- oxygen vacancy near the a-La$_2$O$_3$/a-HfO$_2$ interface, z = 1.5 Å into a-La$_2$O$_3$ (z = 0 at interface 2), bonding neighbors: 1 Hf, 2 La: HSE06 (remark: one site in one model; the glass itself may hold the carrier; a lower structure may be missing; this method missed its lab check; includes rebonding) vertical charge transition level above the VBM of amorphous La$_2$O$_3$ (charge +1 → +2) 2.35 eV, energy gained by relaxing the defect in charge state +2 from the geometry of charge state +1 1.43 eV, configuration coordinate displacement ΔQ for the +2/+1 transition 8.9 amu^½ Å